Q: What does r2SCAN give for defect chalcopyrite cadmium thioaluminate (I-4, tetragonal)?
A: The formation energy from the elements is -1.17 eV atom⁻¹.

Task: estimate the r2SCAN result for the lanthanum magnesium iridium oxide La2MgIrO6 (P21/c, monoclinic).
Answer: calculated band gap Eg 0.14 eV

Q: What does r2SCAN+D4 give for CPO2NF2 (I-4, tetragonal)?
A: The formation energy from the elements is -1.68 eV atom⁻¹.

Task: estimate the PBE result for U4Zn7Ge6 (Im-3m).
Answer: calculated band gap Eg 0.00 eV

Q: What does HSE06+D3 give for RbOH·H2O (P21, monoclinic)?
A: The calculated band gap Eg is 6.11 eV.

Task: estimate the HSE06 result for the iron iridium technetium oxide Fe2IrTcO8 (P2, monoclinic).
Answer: density ρ 7.06 g/cm^3

Q: What does r2SCAN+U give for Li2Co2S3O12 (Fmm2, orthorhombic) (element: Li)?
A: The mean binding energy of the Li is 5.14 eV per atom, the mean voltage for removing all the Li is 5.14 V, the swelling with the Li, against the emptied crystal is -0.2 %, the energy above rivals with all the Li removed is 44 meV per atom and the mean voltage of taking out all its Li is 5.14 V.

Task: estimate the mBJ result for the sodium aluminum sulfide NaAlS2 (R-3m, rhombohedral).
Answer: calculated mBJ band gap indirectness (E_dir − Eg) 0.48 eV

Q: What does r2SCAN+rVV10 give for the potassium copper manganese chloride K2CuMnCl6 (Pbam, orthorhombic)?
A: The magnetic moment is 0.40 μB/atom.

Q: What does r2SCAN give for diiron silicide (Cmcm, orthorhombic)?
A: The calculated band gap Eg is 0.00 eV.

Q: What does PBE give for TmP (Fm-3m) (remark: 4f moments left out)?
A: The magnetic moment is 0.00 μB/atom.

Task: estimate the r2SCAN+rVV10 result for CoCs4O2Te (Immm, orthorhombic).
Answer: formation energy from the elements -1.16 eV atom⁻¹

Q: What does r2SCAN give for the lutetium iridium silicide LuIr2Si2 (P4/nmm, tetragonal)?
A: The calculated band gap Eg is 0.00 eV.

Task: estimate the r2SCAN+rVV10 result for RbLiMn2Bi2 intermetallic (P4/nmm, tetragonal).
Answer: V/N 28.2 Å³ per atom

Task: estimate the r2SCAN result for the platinum rhodium oxide PtRhO4 (P2/m, monoclinic).
Answer: V/N 10.6 Å³ per atom

As measured, AlAs (F-43m) has a formation enthalpy of -29 kcal/mol, or -0.629 eV/atom.
Task: estimate the r2SCAN result for wurtzite aluminum arsenide.
Answer: formation energy from the elements -0.62 eV atom⁻¹

Q: What does PBEsol+DMFT at 600 K, paramagnetic give for perovskite RhCaO3 (double counting: following, kelvin: 600)?
A: The charge gap of the paramagnetic DMFT solution is 0.0 eV, the effective mass enhancement from dynamical mean-field theory is 1.6, the DMFT-calculated electronic heat capacity coefficient per f.u. is 27.7 mJ/(mol K²), the largest dynamically screened local magnetic moment along a single axis in the paramagnetic phase (DMFT) is 0.5 μ_B and the highest DMFT-calculated instantaneous local moment along the quantization axis is 1.41 μ_B.

Task: estimate the r2SCAN+rVV10 result for the hafnium fluoride Hf2F (R-3m, rhombohedral).
Answer: formation energy from the elements -1.59 eV atom⁻¹

Task: estimate the PBE result for the neodymium platinum germanide NdPtGe (I41md, tetragonal) (remark: 4f moments left out).
Answer: magnetic moment 0.00 μB/atom

Q: What does r2SCAN give for the copper vanadium sulfide CuV2S4 (I41/amd, tetragonal)?
A: The largest site-resolved magnetic moment is 1.50 μ_B, the volume magnetization μ0M is 0.29 T, the absolute spin polarisation at the Fermi level is 98 % and the energy of the lowest non-ferromagnetic order relative to the ferromagnetic state is 13 meV per magnetic atom.

Task: estimate the HSE06 result for the cesium hafnium oxide Cs2Hf2O5 (C2/m, monoclinic).
Answer: formation energy from the elements -2.86 eV atom⁻¹

Q: What does PBE give for vanadium(III) oxyfluoride (Pmn21, orthorhombic)?
A: The bulk modulus K is 151 GPa.

Task: estimate the r2SCAN result for Cd2In4Bi3 intermetallic (R-3m, rhombohedral).
Answer: density ρ 8.54 g/cm^3, cohesive energy of the solid 2.05 eV atom⁻¹ and electronic density of states at the Fermi level N(EF) 0.397 per eV per atom

Task: estimate the r2SCAN+rVV10 result for the francium cesium telluride Fr2CsTe2 (Pnma, orthorhombic).
Answer: V/N 49.9 Å³ per atom

Q: What does HSE06 give for Be3B2O6 (C2, monoclinic)?
A: The calculated minimum direct band gap is 8.32 eV.

Task: estimate the r2SCAN+rVV10 result for the sodium lanthanum antimonide Na3LaSb2 (P21/m, monoclinic).
Answer: calculated band gap Eg 1.15 eV

Q: What does r2SCAN give for WFe4CoAl4 intermetallic (P4/mmm, tetragonal)?
A: The V/N is 11.7 Å³ per atom.

Q: What does r2SCAN+rVV10 give for CaSiAs2 (I-42d, tetragonal)?
A: The formation energy from the elements is -0.70 eV atom⁻¹.

Q: What does r2SCAN give for ThCo2Sn intermetallic (Fm-3m, cubic)?
A: The magnetic moment is 0.53 μB/atom.

Q: What does PBE give for paramontroseite vanadium dioxide?
A: The largest site-resolved magnetic moment is 0.80 μ_B, the volume magnetization μ0M is 0.36 T, the absolute spin polarisation at the Fermi level is 100 % and the energy of the lowest non-ferromagnetic order relative to the ferromagnetic state is 14 meV per magnetic atom.

Task: estimate the r2SCAN+rVV10 result for RbOH·2H2O (P4mm, tetragonal).
Answer: magnetic moment 0.00 μB/atom

Task: estimate the HSE06 result for the barium niobium vanadium oxide BaNb2V2O11 (R-3m, rhombohedral).
Answer: calculated band gap Eg 3.58 eV